DFT results

r2SCAN ΔSCF on HSE06 geometries predicts that a Si atom (bonded to 1 O at 1.64 Å and 3 Si at 2.30 to 2.37 Å; bonded to the added O; 0.8 Å into the Si from the interface) at a Si dangling bond (backed by three Si, a centre of the Pb family) with added OH (charge 0; 0.3 Å into the Si from the interface) in a stack of SiO<sub>2</sub> film on the Si(001) substrate in model 3 (remark: atoms' shifts narrowly missed their lab check; one small model of the interface; includes a wider rearrangement of the stack; atoms move off their sites; the frozen core made Si's shifts 12% too large in test molecules) has a ΔBE (Si 2p, same atom, with defect minus without) of 0.55 eV.
PBEsol gives zinc-blende AlAs in F-43m an As–Al distance to the 4 nearest Al neighbors of 2.46 Å and an As–Al bond-stretching force constant (4 nearest Al neighbours) of 5.8 eV/Å².
r2SCAN on r2SCAN+rVV10 geometries gives intact adsorbed aniline on SiO<sub>2</sub>(101) (α-cristobalite, OSiMe3: 2.4 nm⁻², OH: 2.4 nm⁻²) (adsorbed at a surface density of 0.61 × 10¹⁴ per cm²) (remark: one of several forms of this termination) a ΔE<sub>vac</sub> (adsorbate-covered minus adsorbate-free surface) of -0.04 eV.
PBEsol + Landauer transport predicts that Si at the Σ5 (310)[001] symmetric tilt grain boundary in fcc Cu (substituting for Cu, 2.47 solute atoms per nm²) (remark: the same calculation in r2SCAN missed its lab check on pure metals' clean boundaries; may not be converged) has a change in specific resistance relative to the clean grain boundary of 0.102 fΩ m², an ASR (area-specific resistance) of 0.253 fΩ m², a R̄ of 22.5 % and a ballistic Landauer conductance per unit area of 0.8890 ×10¹⁵ S/m².
r2SCAN-D4//ωB97X-D3(BJ) gives the gas-phase dissociative ionization e⁻ + Ir(EtCp) → Ir⁺ + EtCp + 2 e⁻ (remark: not checked against measurements; includes a large, rough spin-orbit shift; a ground state's spin is unsure) a thermochemical threshold at 0 K of 11.91 eV.
r2SCAN+rVV10 predicts that polar orthorhombic (Pca21) Hf0.5Zr0.5O2 with Ce on 6.25% of the cation sites ((111) film at -3% biaxial strain, one quasi-random Hf15Zr15Ce2O64 cell, uniform polarization reversal with the polar and spacer layers swapping roles) has a V‡ per cation site of 33.54 Å3 and a theoretical band gap E<sub>g</sub> (at the transition state) of 2.57 eV.
r2SCAN-D4/SMD//B3LYP-D4 predicts that HF<sub>2</sub>⁻-induced splitting of In(OH)<sub>2</sub>(H<sub>2</sub>O)-OIn(OH)<sub>2</sub>(H<sub>2</sub>O) (In<sub>2</sub>O<sub>3</sub> model cluster) at its In–O bond under aqueous conditions (3 additional explicit waters, etchant concentration 1 mol/L, via initial coordination of the entering group to the metal) (remark: this method missed its lab check; includes the metal's uptake of water; the metal may hold too few waters; forms with a further bridge, which can be much lower, were left out) has a Gibbs energy change ΔG for forming the prereaction complex from the separated reactants at 25 °C of -41.9 kJ mol⁻¹, an activation free energy from the separated reactants to the first transition state (In–F bond formation) at 25 °C of -38.1 kJ mol⁻¹, a ΔG for forming the first intermediate, with the bond unbroken and a new non-water ligand on the metal, from the separate reactants at 25 °C of -78.2 kJ mol⁻¹, a free energy of the second transition state (formation of the In–F bond) relative to the isolated reactants at 25 °C of -59.7 kJ mol⁻¹, a ΔG of the second intermediate vs. separated reactants (bond intact, new ligand other than H2O on the metal, 25 °C) of -97.4 kJ mol⁻¹ and a G<sub>rel</sub> of the 3rd TS (In-O bond-breaking step, T = 25 °C, zero at isolated reactants) of -63.0 kJ mol⁻¹.
r2SCAN+rVV10 gives CO<sub>2</sub> on the Ge(100)-(2×1):Cl surface, one Cl on every dimer atom (molecular adsorbate, areal density 0.78 nm⁻²) (remark: not checked against measurements) an energy of adsorption, negative when adsorption is favorable of -0.33 eV.
ωB97M-V/SMD//B3LYP-D4 with no outer waters gives [CeF(H₂O)₇]³⁺ in aqueous solution (SAPR-8, S = 0) a WBI(Ce–F) of 1.11, a lowest Ce–OH2 Wiberg bond index of 0.41 and a largest Ce–O(water) Wiberg bond index of 0.44.
transition-state theory on optB88-vdW//r2SCAN+rVV10 gives tricarbonyl(1,3-cyclohexadiene)ruthenium adsorbed on a full inhibitor layer of bis(dimethylamino)dimethylsilane (bound by SiMe2(NMe2)2 → SiC6H17N2* + ½ H2; 1.9 per nm²), less one molecule per cell, on bare (0001) face of ruthenium (lateral cell area: 1.57 nm²) (remark: not checked against measurements; with estimated vibrations) an Arrhenius desorption activation energy of the intact molecule at 250 °C of 3.06 eV, a log10 of the rate constant for non-dissociative desorption in s⁻¹ at 150 °C of -15.6, a log10 of the rate constant for non-dissociative desorption in s⁻¹ at 250 °C of -8.6 and a log10 of the rate constant for non-dissociative desorption in s⁻¹ at 350 °C of -3.9.
PBEsol predicts that interstitial N in a stack of amorphous Al<sub>2</sub>O<sub>3</sub> between W(110) electrodes with 6.2 more O per nm² (interface 1, 1.3 Å from the electrode's surface plane, 8.8×10¹³ /cm²) (remark: one site in one model; the defect moves or rebonds away from this site) has a Bader electron transfer from the defect to the electrode of -1.22 and a Bader charge on N of -1.64 e.
PBE0-D3(BJ) on r2SCAN+rVV10 geometries predicts that the reaction Si-F + H2 → Si-H + HF of one molecule with one Si-F bond in amorphous silicon oxyfluoride (SiOF) whose F atomic fraction is 7% (represented by Si<sub>36</sub>F<sub>8</sub>O<sub>68</sub>) (at one bond of length 1.59 Å chosen for a low saddle-point energy, nearest-neighbour distances of the attacked Si 1.59 Å (F) and 1.60, 1.60, 1.62 Å (O), leaving F coordinated to 1 Si) (remark: the glass is a bond-switching model) has a theoretical HOMO–LUMO gap at Γ of the initial molecule-free cell of 8.41 eV, a theoretical cell bandgap at the Γ point with the molecule adjacent, prior to reaction of 8.46 eV, a theoretical transition-state band gap at Γ of 8.45 eV and a theoretical cell bandgap at the Γ point after the reaction of 8.46 eV.
rev-vdW-DF2//r2SCAN+rVV10 gives the reaction N-H* + TaCl5 → N-TaCl4* + HCl on amorphous Si<sub>3</sub>N<sub>4</sub> surface with 4.3 NH<sub>2</sub> nm⁻² and 4.3 NH nm⁻² (lateral cell area: 1.16 nm²) (remark: r2SCAN+rVV10 missed its lab check on barriers; its edge-sharing tetrahedra may be unusually reactive; one patch of a glass that a learned potential made; the slab has a lower form) a transition-state energy relative to the separated reactants of -0.90 eV.
harmonic transition-state theory on RPBE//rev-vdW-DF2 predicts that the reaction CH<sub>3</sub>NH* → CH<sub>3</sub>N* + H* on Ru/Si-terminated CsCl-type RuSi(110) has a log10(k<sub>f</sub>/s⁻¹) at 200 °C of 2.4, a log10(k<sub>f</sub>/s⁻¹) at 300 °C of 4.3, a log10(k<sub>f</sub>/s⁻¹) at 400 °C of 5.6 and a log10 of the reverse rate constant in s⁻¹ at 300 °C, per site at unit coverages of 3.5.
optB88-vdW//r2SCAN+rVV10 gives bis(ethylcyclopentadienyl)ruthenium adsorbed on a full inhibitor layer of pyridine (bound by pyridine → C5H4N* + ½ H2; 4.6 per nm²), less one molecule per cell, on bare Mo(110) (1.54 nm² cell) (remark: not checked against measurements) a molecular E<sub>ads</sub>, negative for exothermic adsorption of -1.10 eV.
ωB97X-D3(BJ) predicts that the protonolysis reaction Rh(CH<sub>2</sub>CHCH<sub>2</sub>)(CO)<sub>2</sub>(g) + HI(g) → RhI(CO)<sub>2</sub>(g) + CH<sub>3</sub>CHCH<sub>2</sub>(g) has a reaction entropy ΔS<sub>r</sub> (298 K, 1 bar) of 42.9 J/(mol K) and a vibrational zero-point term in Δ<sub>r</sub>H of 10.6 kJ mol⁻¹.